Simulation summary

formula; system; theory; remark; co-adsorption energy of both molecules before reaction (negative if bound) [eV]; reaction energy (from the separated reactants to the separated products) [eV]; reaction energy (from the separated reactants to the separated products, at the best site found) [eV]; reaction energy (from the separated reactants to the adsorbed products, before desorption) [eV]; desorption energy of both gaseous products [eV]
silanol-terminated SiO2(101) in the α-cristobalite structure, αOH = 4.9 OH/nm² (single silanols only); "reaction O-Hf(MeCp)2(OMe)* + H2O + H2O → O-Hf(MeCp)2(OH)* + MeOH + H2O (co-reactant's ligand exchange; following O-H* + Hf(MeCp)2Me(OMe) → O-Hf(MeCp)2(OMe)* + CH4; the grafted Hf is bonded to one O of the surface), cell cross-section 1.63 nm² parallel to the surface"; RPBE//r2SCAN+rVV10; not checked against measurements; -0.53; -0.18; -0.41; 0.18; -0.36